First-principles data

amorphous In-Zn oxide (In:Zn = 2:1), O atom (bonded to 3 In at 2.04 to 2.09 Å) (the higher in coupling of 2 such), defect-free, quenched sample 3 / r2SCAN meta-GGA (remark: such values missed their lab check; a learned potential made the glass) / C_Q (e²qQ/h) of ¹⁷O: 6.24 MHz / quadrupole asymmetry parameter η: 0.33
amorphous Ga-Zn oxide (Ga:Zn = 1:1), O atom (bonded to 1 Ga and 2 Zn; 3.11 Å from the defect) at an O vacancy holding two H (charge 0; as two H on metals; the missing O was bonded to 1 Ga and 2 Zn; nearest metals Ga at 1.8 Å, Zn at 2.0 Å, Zn at 2.1 Å, Zn at 2.8 Å and Zn at 3.7 Å) / LAK on r2SCAN geometries (remark: such values missed their lab check; a learned potential made the glass) / C_Q (e²qQ/h) of ¹⁷O: 4.93 MHz